NiSe2, substitutional Br impurity at the Se site in a sheet, doped with 5.56% bromine
functional: HSEsol
ionization energy: 5.43 eV